Simulation summary

atomic Ru adsorbed on Al-terminated RuAl(100) precovered with 9.3 Al per nm² (in-plane cell area 1.07 nm²) was studied in r2SCAN+rVV10//rev-vdW-DF2 (remark: the same calculation in rev-vdW-DF2 missed its lab check on clean surfaces), where its E_f vs. bulk Ru equals -0.19 eV and its adsorption energy relative to that on the clean surface (positive = destabilized) equals -2.02 eV. A tellurium-on-oxygen substitution (Te_{O}) in monoclinic hafnia [P2_1/c] (O site type: 4 × Hf at mean 2.20 Å, spin polarization 0 μB at q = +4 and 1 μB at q = +3) was studied in r²SCAN (remark: it has rearranged away from the named sites; one charge is never the lowest (negative U); an unsure charge correction; the host also self-traps holes; such barriers missed their lab check, and real ones can be far lower), where its classical h⁺ capture barrier (CCD curve crossing, q_initial = +3) equals 0.08 eV and its activation barrier for capture of a hole at charge +3, Marcus model equals 0.08 eV.